Calculated properties

compound; system; theory; remark; result
C_O + H near the interface of amorphous SiO₂ on amorphous InGaZnO₄; depth in a-InGaZnO₄ = 4.0 Å, relative to interface 1; r2SCAN meta-GGA; "one site in one model; the passivant doesn't stay bonded at the defect; this method missed its lab check"; "O–H bond length in charge state +7 0.975 Å; O-H stretch harmonic vibrational frequency in the +7 charge state 3560 cm⁻¹; anharmonic ν(O-H), q = +7 3330 cm⁻¹; harmonic ω(O-D) at charge state +7 2592 cm⁻¹; anharmonic O-D stretch wavenumber at charge state +7 2470 cm⁻¹"
tungsten thermal ALD on the W(110) surface by alternating WCl₆ and H₂ pulses; doses: 10 Pa for 2 s then 100 Pa for 10 s, with 5 s purges; a mean-field microkinetic model on r2SCAN+rVV10//rev-vdW-DF2 (worse than guessing on published processes); "this model missed its lab check; depends on steps whose barriers are unknown; no growth of W, with solid WCl4 favoured; that may be false, as this functional puts deposition too far uphill"; net per-cycle W growth at 100 °C 0.00 atoms/nm²